DFT results

When a Cl atom (bonded to B, and to Zn of the surface) of intact adsorbed BCl3 on clean a-InGaZnO4 slab (adsorbed at an areal density of 0.86/nm²) is calculated with r²SCAN+rVV10 (remark: one small patch, and a learned potential made the glass; partly dissociated, with a bond stretched by over 18%; at best metastable, as a reacted form is lower), the Cl-B bond distance is 1.91 Å, the Cl–Zn(surf) bond length is 2.59 Å and the height along the surface normal, measured from the adsorbate-free slab's topmost heavy atom is -0.9 Å.
When a Cl atom (in BCl2; bonded to B; one of 2 alike) of reacted BCl3 (split into BCl2 (on Si) and Cl (on Si)) on bare Si(100) p(2×2) surface with tilted dimers (adsorbed at an areal density of 0.85/nm²) is calculated with r²SCAN+rVV10 (remark: other products may be lower), the Cl-B bond distance is 1.74 Å and the height along the surface normal, measured from the adsorbate-free slab's topmost heavy atom is 2.6 Å.